Calculated properties

* AuSi [Cmcm], (110) surface: DFT-PBEsol surface energy γ 0.69 J/m²
* tetragonal In$_2$BiSe [I4$_1$/amd, tetragonal]: hybrid DFT (HSE06) theoretical VBM–CBM gap 0.00 eV
* θ-Al2O3 [C2/m], (100) surface: DFT (r2SCAN) ionization energy 7.11 eV
* tetragonal ZnScGaO$_4$ [P4$_3$22, tetragonal], (110) surface: r²SCAN+rVV10 ionization energy 6.09 eV
* Y4Al2O [I4/mmm]: DFT (r2SCAN) minimum over directions of the phonon-limited resistivity ρ at 300 K (r2SCAN, with SOC correction if any) 85.80 uOhm cm
* cubic K$_2$Pb$_2$O$_3$ [I2$_1$3, cubic]: DD-r²SCANH with spin-orbit coupling smallest vertical gap relative to the band gap E$_g$, both from DD-r2SCANH 0.02 eV
* MgCoNi [Imma], (101) surface: DFT (r2SCAN) surface energy γ 1.83 J/m²
* CuAu-I-type GaSb$_{0.5}$As$_{0.5}$, gap: HSE06, wavelength: 589, thickness: 500: DFT (r2SCAN) theoretical Kane energy at the minimum direct band gap 7.02 eV